crystal & symmetry & case & method & calculated band gap [eV] \\
\hline
TaNbO5(010) slab & Cm, monoclinic & 9.6 Å film & PBE0@PBE & 4.80 \\